yttrium palladium aluminum silicide (Y3PdAl3Si2) (space group No. 189) by r2SCAN meta-GGA → electronic DOS at the Fermi energy 0.37 per eV per atom
Ir-Pd-Sn compound Ir3PdSn4 (space group No. 10) by r2SCAN meta-GGA → electronic DOS at the Fermi energy 0.40 per eV per atom